Relaxed structures from a DFT study of Hf on Ge's site at the Lomer edge dislocation in Ge (Fd-3m)

They can include metastable forms and reference structures, such as a clean host or a free molecule. Learned potentials proposed many of the starting structures, and made any amorphous part.

The defect in the dipole's cell (Ge559Hf), relaxed in r2SCAN:
560
Lattice="19.962 -20.1924 -2.0262 19.9653 20.1924 1.9898 0 0 16.0607" pbc="T T T"
Ge 27.962 -0.647 -0.087
Ge 20.034 -18.032 -0.018
Ge 22.142 -16.59 -0.021
Ge 18.15 -16.55 -0.018
Ge 20.483 -12.269 -0.019
Ge 24.496 -12.27 -0.024
Ge 16.579 -12.209 -0.015
Ge 12.644 -12.094 -0.012
Ge 14.65 -10.769 -0.014
Ge 18.554 -10.79 -0.016
Ge 22.494 -10.819 -0.022
Ge 26.566 -10.848 -0.026
Ge 8.648 -6.774 -0.008
Ge 12.638 -6.778 -0.012
Ge 16.52 -6.605 -0.014
Ge 20.401 -6.48 -0.018
Ge 24.433 -6.448 -0.023
Ge 28.567 -6.312 -0.028
Ge 32.672 -6.315 -0.031
Ge 10.644 -5.475 -0.01
Ge 6.785 -5.264 -0.008
Ge 14.504 -5.269 -0.012
Ge 18.358 -5.051 -0.016
Ge 22.347 -5.02 -0.016
Ge 26.411 -4.958 -0.025
Ge 34.822 -4.954 -0.033
Ge 30.624 -4.789 -0.032
Ge 9.404 -1.307 -0.01
Ge 11.898 -1.309 -0.011
Ge 5.637 -0.82 -0.004
Ge 15.668 -0.816 -0.015
Ge 1.605 -0.743 -0.002
Ge 19.723 -0.724 -0.006
Ge 37.492 -0.689 -0.036
Ge 23.806 -0.616 -0.004
Ge 33.386 -0.554 -0.033
Ge 19.681 -19.442 1.989
Ge 22.327 -15.155 1.986
Ge 18.343 -15.131 1.989
Ge 20.384 -13.698 1.987
Ge 24.419 -13.738 1.983
Ge 16.504 -13.581 1.992
Ge 10.632 -9.444 1.992
Ge 14.656 -9.426 1.992
Ge 18.559 -9.393 1.991
Ge 22.499 -9.365 1.985
Ge 26.571 -9.343 1.982
Ge 30.611 -9.337 1.979
Ge 8.627 -8.107 1.997
Ge 12.645 -8.114 1.993
Ge 16.583 -7.979 1.993
Ge 20.489 -7.912 1.988
Ge 24.503 -7.917 1.984
Ge 28.586 -7.83 1.981
Ge 10.649 -4.172 1.997
Ge 6.875 -3.901 1.999
Ge 14.424 -3.904 1.995
Ge 18.181 -3.631 1.99
Ge 22.172 -3.577 1.986
Ge 26.302 -3.495 1.983
Ge 34.955 -3.493 1.976
Ge 30.635 -3.262 1.98
Ge 8.878 -2.596 1.997
Ge 12.422 -2.599 1.996
Ge 5.196 -2.218 2.003
Ge 16.103 -2.217 1.992
Ge 20.063 -2.146 1.99
Ge 24.105 -2.094 1.987
Ge 37.15 -2.108 1.972
Ge 28.291 -1.998 1.983
Ge 32.984 -1.971 1.976
Hf 24.576 1.621 1.985
Ge 8.27 1.973 2.001
Ge 13.015 1.974 1.994
Ge 4.099 2.115 2.005
Ge 17.188 2.121 1.991
Ge 36.035 2.225 1.974
Ge 21.234 2.268 1.989
Ge 28.714 2.565 1.98
Ge 32.336 2.618 1.978
Ge 10.641 3.239 1.998
Ge 6.297 3.497 2.001
Ge 14.982 3.501 1.994
Ge 26.475 3.541 1.982
Ge 19.078 3.64 1.991
Ge 23.094 3.839 1.985
Ge 34.351 3.908 1.976
Ge 30.509 4.139 1.979
Ge 8.618 7.827 1.999
Ge 12.67 7.828 1.996
Ge 16.749 7.93 1.993
Ge 20.753 7.942 1.987
Ge 24.659 7.968 1.983
Ge 28.572 8.068 1.981
Ge 10.644 9.334 1.998
Ge 14.68 9.348 1.995
Ge 18.746 9.386 1.991
Ge 22.696 9.402 1.985
Ge 26.583 9.415 1.983
Ge 30.584 9.403 1.979
Ge 24.739 13.585 1.983
Ge 16.833 13.745 1.993
Ge 20.864 13.705 1.989
Ge 22.903 15.137 1.986
Ge 18.923 15.163 1.99
Ge 26.673 5.133 3.893
Ge 20.044 -18.033 3.997
Ge 22.149 -16.589 3.994
Ge 18.165 -16.548 3.997
Ge 20.483 -12.269 3.995
Ge 24.496 -12.27 3.991
Ge 16.579 -12.209 3.999
Ge 12.642 -12.099 3.995
Ge 14.647 -10.771 3.997
Ge 18.553 -10.79 3.998
Ge 22.494 -10.819 3.992
Ge 26.566 -10.848 3.989
Ge 8.648 -6.775 4.004
Ge 12.638 -6.779 4
Ge 16.52 -6.605 4
Ge 20.401 -6.48 3.993
Ge 24.434 -6.448 3.991
Ge 28.567 -6.313 3.99
Ge 32.672 -6.315 3.987
Ge 10.644 -5.475 4.003
Ge 6.786 -5.264 4.006
Ge 14.504 -5.269 4.001
Ge 18.358 -5.051 3.997
Ge 22.347 -5.02 3.99
Ge 26.411 -4.958 3.991
Ge 34.823 -4.954 3.984
Ge 30.624 -4.789 3.992
Ge 9.404 -1.308 4.005
Ge 11.898 -1.309 4.004
Ge 5.638 -0.82 4.011
Ge 15.666 -0.817 3.999
Ge 1.605 -0.743 4.013
Ge 19.721 -0.725 3.986
Ge 37.492 -0.689 3.979
Ge 23.802 -0.618 3.978
Ge 33.386 -0.553 3.984
Ge 7.866 0.556 4.009
Ge 13.431 0.558 4.001
Ge 3.761 0.696 4.013
Ge 17.544 0.704 3.996
Ge 21.592 0.804 3.976
Ge 35.613 0.823 3.982
Ge 29.38 1.304 3.978
Ge 31.861 1.319 3.986
Ge 10.642 4.776 4.005
Ge 6.431 4.959 4.009
Ge 14.848 4.962 4.002
Ge 18.905 5.058 4.008
Ge 22.838 5.133 4.023
Ge 34.457 5.268 3.982
Ge 30.576 5.459 3.975
Ge 8.589 6.308 4.006
Ge 12.69 6.31 4.005
Ge 16.813 6.464 4.001
Ge 20.817 6.547 4.02
Ge 24.737 6.6 3.996
Ge 28.534 6.689 3.957
Ge 32.578 6.759 3.978
Ge 14.688 10.85 4.003
Ge 18.753 10.834 4.001
Ge 22.695 10.797 3.992
Ge 26.59 10.762 3.986
Ge 24.669 12.213 3.99
Ge 16.753 12.281 4.001
Ge 20.768 12.278 3.996
Ge 12.676 12.362 4.004
Ge 19.104 16.597 3.998
Ge 23.087 16.555 3.995
Ge 21.209 18.041 3.995
Ge 27.961 -0.647 4.054
Ge 25.878 0.807 4.086
Ge 19.684 -19.441 6.005
Ge 22.331 -15.155 6.002
Ge 18.35 -15.13 6.005
Ge 20.389 -13.696 6.003
Ge 24.422 -13.737 5.999
Ge 16.514 -13.577 6.009
Ge 10.629 -9.452 5.998
Ge 14.655 -9.429 6.005
Ge 18.558 -9.393 6.004
Ge 22.497 -9.365 5.999
Ge 26.57 -9.344 5.997
Ge 30.611 -9.337 5.995
Ge 8.632 -8.105 6.012
Ge 12.642 -8.119 6.002
Ge 16.581 -7.98 6.006
Ge 20.489 -7.912 6.001
Ge 24.501 -7.918 5.998
Ge 28.585 -7.83 5.997
Ge 10.649 -4.174 6.011
Ge 6.875 -3.903 6.014
Ge 14.422 -3.909 6.011
Ge 18.184 -3.627 6
Ge 22.178 -3.571 5.986
Ge 26.295 -3.495 5.999
Ge 34.956 -3.491 5.992
Ge 30.647 -3.276 6.015
Ge 8.878 -2.598 6.012
Ge 12.422 -2.6 6.011
Ge 5.197 -2.218 6.018
Ge 16.1 -2.22 6.007
Ge 20.065 -2.137 5.998
Ge 24.1 -2.074 5.997
Ge 37.152 -2.107 5.987
Ge 32.987 -1.97 5.994
Ge 8.274 1.972 6.016
Ge 13.017 1.972 6.009
Ge 4.104 2.114 6.02
Ge 17.189 2.118 6.006
Ge 21.215 2.177 6.008
Ge 25.173 2.202 6.034
Ge 36.057 2.223 5.988
Ge 28.826 2.589 5.988
Ge 32.379 2.605 5.995
Ge 10.644 3.24 6.012
Ge 6.301 3.497 6.016
Ge 14.986 3.498 6.009
Ge 19.099 3.611 6.006
Ge 23.092 3.655 5.99
Ge 26.827 3.909 5.987
Ge 34.38 3.909 5.992
Ge 30.596 4.168 5.99
Ge 8.618 7.827 6.014
Ge 12.67 7.828 6.012
Ge 16.75 7.928 6.011
Ge 20.747 7.954 6.022
Ge 24.67 7.982 5.995
Ge 28.561 8.053 5.964
Ge 10.644 9.334 6.014
Ge 14.682 9.347 6.012
Ge 18.74 9.393 6.016
Ge 22.696 9.404 6
Ge 26.591 9.425 5.996
Ge 30.577 9.393 5.977
Ge 24.74 13.585 5.997
Ge 16.833 13.745 6.01
Ge 20.864 13.705 6.004
Ge 22.904 15.137 6.002
Ge 18.924 15.163 6.005
Ge 28.313 -2.034 6.05
Ge 20.046 -18.033 8.012
Ge 22.151 -16.589 8.009
Ge 18.168 -16.547 8.012
Ge 20.485 -12.268 8.011
Ge 24.497 -12.269 8.006
Ge 16.585 -12.205 8.016
Ge 12.652 -12.091 8.018
Ge 14.655 -10.765 8.017
Ge 18.559 -10.785 8.015
Ge 22.496 -10.818 8.008
Ge 26.567 -10.848 8.004
Ge 8.651 -6.776 8.021
Ge 12.631 -6.791 8.017
Ge 16.519 -6.607 8.013
Ge 20.4 -6.477 8.003
Ge 24.427 -6.452 8.007
Ge 28.562 -6.311 8.004
Ge 32.674 -6.321 8.007
Ge 10.646 -5.476 8.02
Ge 6.788 -5.265 8.022
Ge 14.498 -5.278 8.017
Ge 18.356 -5.05 8.009
Ge 22.346 -5.017 7.999
Ge 26.399 -4.96 8.007
Ge 34.821 -4.952 7.999
Ge 30.628 -4.8 8.015
Ge 9.402 -1.31 8.02
Ge 11.894 -1.312 8.019
Ge 5.638 -0.82 8.026
Ge 15.655 -0.822 8.014
Ge 1.607 -0.743 8.028
Ge 19.691 -0.74 8.012
Ge 23.729 -0.682 8.019
Ge 37.494 -0.688 7.995
Ge 27.852 -0.565 8.012
Ge 33.39 -0.551 8
Ge 7.867 0.556 8.024
Ge 13.426 0.556 8.016
Ge 3.762 0.696 8.028
Ge 17.53 0.697 8.012
Ge 21.57 0.759 8.011
Ge 25.611 0.818 8.033
Ge 35.618 0.827 7.997
Ge 29.366 1.315 8.001
Ge 31.856 1.315 8.001
Ge 10.646 4.776 8.02
Ge 6.434 4.959 8.024
Ge 14.857 4.96 8.017
Ge 18.922 5.043 8.013
Ge 22.906 5.066 8.005
Ge 26.744 5.261 8.002
Ge 34.468 5.27 8
Ge 30.602 5.47 7.998
Ge 8.592 6.308 8.021
Ge 12.697 6.308 8.019
Ge 16.828 6.457 8.016
Ge 20.862 6.501 8.01
Ge 24.74 6.616 8.005
Ge 28.605 6.769 8.001
Ge 32.598 6.771 7.998
Ge 14.689 10.849 8.02
Ge 18.752 10.838 8.022
Ge 22.699 10.799 8.007
Ge 26.596 10.765 8.004
Ge 24.672 12.215 8.005
Ge 16.752 12.283 8.02
Ge 20.769 12.278 8.011
Ge 12.676 12.361 8.022
Ge 19.106 16.598 8.013
Ge 23.088 16.555 8.01
Ge 21.21 18.041 8.01
Ge 19.684 -19.441 10.019
Ge 22.331 -15.155 10.017
Ge 18.351 -15.129 10.021
Ge 20.39 -13.696 10.018
Ge 24.421 -13.737 10.014
Ge 16.514 -13.577 10.023
Ge 10.629 -9.452 10.042
Ge 14.657 -9.426 10.027
Ge 18.562 -9.387 10.022
Ge 22.496 -9.365 10.016
Ge 26.569 -9.345 10.012
Ge 30.61 -9.338 10.009
Ge 8.632 -8.104 10.031
Ge 12.643 -8.118 10.033
Ge 16.584 -7.975 10.025
Ge 20.493 -7.902 10.019
Ge 24.499 -7.919 10.014
Ge 28.582 -7.831 10.011
Ge 10.647 -4.175 10.028
Ge 6.874 -3.904 10.029
Ge 14.418 -3.911 10.024
Ge 18.173 -3.636 10.02
Ge 22.155 -3.6 10.017
Ge 26.276 -3.496 10.013
Ge 34.955 -3.491 10.007
Ge 30.623 -3.249 10.01
Ge 8.876 -2.598 10.028
Ge 12.419 -2.601 10.027
Ge 5.196 -2.218 10.033
Ge 16.095 -2.222 10.021
Ge 20.051 -2.15 10.019
Ge 24.073 -2.12 10.017
Ge 37.151 -2.107 10.002
Ge 28.252 -1.979 10.014
Ge 32.984 -1.969 10.006
Ge 8.275 1.972 10.031
Ge 13.017 1.972 10.024
Ge 4.105 2.115 10.035
Ge 17.188 2.115 10.02
Ge 21.207 2.167 10.018
Ge 25.158 2.226 10.015
Ge 36.06 2.224 10.004
Ge 28.833 2.597 10.01
Ge 32.38 2.603 10.009
Ge 10.644 3.24 10.028
Ge 6.302 3.497 10.031
Ge 14.987 3.497 10.025
Ge 19.1 3.608 10.02
Ge 23.084 3.651 10.017
Ge 26.833 3.906 10.012
Ge 34.381 3.909 10.008
Ge 30.604 4.173 10.01
Ge 8.62 7.826 10.029
Ge 12.674 7.826 10.027
Ge 16.757 7.923 10.022
Ge 20.77 7.926 10.018
Ge 24.67 7.984 10.014
Ge 28.592 8.098 10.012
Ge 10.646 9.333 10.028
Ge 14.687 9.342 10.024
Ge 18.757 9.376 10.022
Ge 22.698 9.405 10.015
Ge 26.593 9.429 10.013
Ge 30.603 9.423 10.009
Ge 24.742 13.585 10.013
Ge 20.866 13.706 10.019
Ge 16.83 13.751 10.024
Ge 22.905 15.137 10.017
Ge 18.925 15.164 10.02
Ge 20.044 -18.033 12.027
Ge 22.149 -16.589 12.024
Ge 18.165 -16.548 12.028
Ge 20.482 -12.268 12.027
Ge 24.495 -12.27 12.022
Ge 16.58 -12.206 12.031
Ge 12.642 -12.098 12.04
Ge 14.648 -10.769 12.035
Ge 18.555 -10.786 12.029
Ge 22.493 -10.818 12.024
Ge 26.566 -10.849 12.02
Ge 8.648 -6.775 12.039
Ge 12.638 -6.779 12.036
Ge 16.522 -6.603 12.034
Ge 20.402 -6.477 12.033
Ge 24.428 -6.452 12.022
Ge 28.563 -6.311 12.018
Ge 32.675 -6.322 12.009
Ge 10.644 -5.475 12.037
Ge 6.786 -5.264 12.038
Ge 14.504 -5.269 12.035
Ge 18.359 -5.047 12.033
Ge 22.347 -5.017 12.036
Ge 26.4 -4.959 12.02
Ge 34.823 -4.956 12.012
Ge 30.628 -4.8 12.004
Ge 9.402 -1.31 12.035
Ge 11.894 -1.311 12.035
Ge 5.638 -0.82 12.041
Ge 15.654 -0.822 12.029
Ge 1.606 -0.743 12.043
Ge 19.691 -0.74 12.028
Ge 23.729 -0.681 12.015
Ge 37.494 -0.689 12.009
Ge 27.852 -0.565 12.016
Ge 33.39 -0.551 12.012
Ge 7.867 0.556 12.039
Ge 13.426 0.556 12.032
Ge 3.762 0.696 12.043
Ge 17.53 0.697 12.028
Ge 21.57 0.759 12.024
Ge 25.611 0.818 11.997
Ge 35.618 0.826 12.011
Ge 29.366 1.315 12.019
Ge 31.856 1.315 12.017
Ge 10.646 4.776 12.036
Ge 6.434 4.959 12.039
Ge 14.857 4.96 12.032
Ge 18.922 5.044 12.026
Ge 22.907 5.065 12.028
Ge 26.744 5.262 12.023
Ge 34.469 5.27 12.015
Ge 30.602 5.47 12.021
Ge 8.592 6.308 12.037
Ge 12.697 6.308 12.034
Ge 16.828 6.458 12.03
Ge 20.862 6.501 12.027
Ge 24.74 6.617 12.022
Ge 28.605 6.769 12.022
Ge 32.598 6.771 12.017
Ge 14.692 10.844 12.032
Ge 18.753 10.838 12.021
Ge 22.699 10.799 12.024
Ge 26.596 10.766 12.022
Ge 24.672 12.215 12.022
Ge 16.752 12.282 12.026
Ge 20.77 12.278 12.025
Ge 12.681 12.351 12.034
Ge 19.106 16.597 12.028
Ge 23.088 16.555 12.025
Ge 21.21 18.041 12.025
Ge 19.681 -19.442 14.035
Ge 22.326 -15.155 14.033
Ge 18.343 -15.131 14.036
Ge 20.384 -13.698 14.034
Ge 24.418 -13.737 14.029
Ge 16.505 -13.579 14.039
Ge 10.632 -9.443 14.047
Ge 14.656 -9.426 14.04
Ge 18.558 -9.392 14.039
Ge 22.498 -9.365 14.032
Ge 26.569 -9.344 14.028
Ge 30.611 -9.337 14.024
Ge 8.627 -8.107 14.046
Ge 12.645 -8.114 14.043
Ge 16.582 -7.978 14.04
Ge 20.489 -7.912 14.037
Ge 24.501 -7.917 14.03
Ge 28.585 -7.83 14.025
Ge 10.649 -4.173 14.043
Ge 6.874 -3.902 14.045
Ge 14.424 -3.905 14.042
Ge 18.185 -3.625 14.041
Ge 22.178 -3.57 14.048
Ge 26.296 -3.494 14.028
Ge 34.957 -3.494 14.02
Ge 30.648 -3.277 14.005
Ge 8.877 -2.596 14.044
Ge 12.421 -2.599 14.043
Ge 5.196 -2.217 14.048
Ge 16.102 -2.217 14.039
Ge 20.066 -2.136 14.043
Ge 24.1 -2.073 14.037
Ge 37.152 -2.108 14.017
Ge 28.314 -2.033 13.977
Ge 32.988 -1.971 14.017
Ge 8.274 1.972 14.046
Ge 13.018 1.972 14.04
Ge 17.189 2.117 14.035
Ge 21.215 2.177 14.028
Ge 25.174 2.202 13.997
Ge 36.057 2.223 14.02
Ge 28.826 2.589 14.032
Ge 32.379 2.605 14.023
Ge 10.644 3.24 14.044
Ge 6.301 3.497 14.046
Ge 14.986 3.498 14.04
Ge 19.099 3.612 14.035
Ge 23.093 3.655 14.045
Ge 26.828 3.909 14.037
Ge 34.38 3.91 14.023
Ge 30.596 4.168 14.029
Ge 8.618 7.827 14.045
Ge 12.67 7.828 14.041
Ge 16.751 7.927 14.036
Ge 20.746 7.955 14.014
Ge 24.67 7.982 14.033
Ge 10.643 9.334 14.043
Ge 14.683 9.344 14.04
Ge 18.74 9.394 14.026
Ge 22.697 9.403 14.031
Ge 26.591 9.426 14.03
Ge 30.578 9.393 14.042
Ge 24.74 13.585 14.03
Ge 16.834 13.744 14.037
Ge 20.865 13.705 14.034
Ge 22.904 15.137 14.032
Ge 18.924 15.163 14.035
Ge 4.104 2.114 14.051
Ge 28.561 8.053 14.06
Ge 25.882 0.808 15.947
Ge 13.432 0.559 16.048
Ge 17.546 0.705 16.045
Ge 35.613 0.823 16.026
Ge 29.381 1.304 16.041
Ge 31.862 1.319 16.031
Ge 14.848 4.962 16.047
Ge 18.904 5.058 16.033
Ge 22.836 5.135 16.009
Ge 34.457 5.269 16.032
Ge 30.576 5.459 16.043
Ge 12.69 6.309 16.049
Ge 16.813 6.464 16.046
Ge 20.816 6.547 16.016
Ge 24.738 6.6 16.032
Ge 32.578 6.76 16.037
Ge 14.688 10.849 16.047
Ge 18.753 10.834 16.042
Ge 22.695 10.797 16.039
Ge 26.59 10.762 16.04
Ge 24.669 12.214 16.037
Ge 16.753 12.28 16.045
Ge 20.767 12.278 16.04
Ge 12.676 12.361 16.047
Ge 19.105 16.597 16.043
Ge 23.087 16.555 16.04
Ge 21.21 18.041 16.04
Ge 7.865 0.556 16.054
Ge 3.761 0.696 16.058
Ge 21.595 0.806 16.061
Ge 10.641 4.776 16.052
Ge 6.43 4.959 16.054
Ge 26.673 5.132 16.131
Ge 8.589 6.308 16.052
Ge 28.534 6.689 16.066
